First-principles data

Within rev-vdW-DF2, C6H6BFO2 [P21/c, #14] (+2% equibiaxial strain in (010)) is found to have a calculated bandgap energy of 3.84 eV.
Within DFT-LDA, CaYPTe [R3m] is found to have an elastic tensor component C44 of 51.19 GPa, a Voigt-Reuss-Hill Poisson ratio ν_VRH of 0.224, a speed of sound (longitudinal, polycrystalline) of 5.129 km/s, a transverse wave speed cT in a polycrystalline solid of 3.058 km/s and a Debye temperature (elastic) of 342.0 K.
Within optB88-vdW, YAgSSe [P21] (at 4 GPa) is found to have a directionally averaged hole effective mass (harmonic mean) of 0.515 m_0.
NaNdO2 [R-3m, #166] was studied in DFT (PBEsol), where its near-Fermi-level density of states (DOS, window half-width ≈ 0.2 eV) equals 1.083 states/eV per atom, its mean carrier speed at the Fermi energy equals 0.720 10⁵ m/s, its near-EF spin polarization equals 100 % and its largest atomic spin magnetic moment equals 2.837 μ_B.